- LaCu3Al2 (space group Cmmm): DFT-r2SCAN root-mean-square band velocity at EF 6.24 10⁵ m/s, plasma frequency along the a axis 5.41 eV, intraband plasma frequency for b-axis polarisation 4.60 eV, Drude plasma frequency for E ∥ c 4.83 eV